With PBEsol on HSE06 geometries, we obtain for a Fe(i) center in cubic GaAs (charge +2, spin 2, about C3v symmetry, nucleus: As with 4 Ga at 2.51 to 2.52 Å and 1 Fe at 2.61 Å, 2.61 Å from the atom with the most spin) (remark: rough, as it's sensitive to the k-mesh) an arsenic-75 quadrupolar coupling constant CQ of -5.80 MHz. Calculations on a Zn atom (bonded to 4 O; 3.51 Å from the defect) at interstitial H (charge -1; as H on metal; nearest metals Ga at 1.5 Å, Ga at 3.3 Å, Zn at 3.3 Å, Ga at 3.3 Å and Ga at 3.4 Å) in amorphous ternary oxide containing gallium and zinc in a mole ratio of 2 to 1 with LAK on r2SCAN geometries (remark: such values missed their lab check; a learned potential made the glass; usually not the lowest form at this charge; includes a lasting rearrangement of the glass) yield a ⁶⁷Zn C_Q of 31.1 MHz.